Calculations on a Ga atom (bonded to 4 O; 2.99 Å from the defect) at interstitial H (charge -1; as H on metal; nearest metals Ga at 1.6 Å, Zn at 1.8 Å, Ga at 3.0 Å, Zn at 3.2 Å and Ga at 3.3 Å) in low-density amorphous InGaZnO$_4$ (5.24 g/cm³) with HSE06 on r2SCAN geometries (remark: such values missed their lab check; a learned potential made the glass; usually not the lowest form at this charge) yield a ⁷¹Ga C_Q of 19.9 MHz.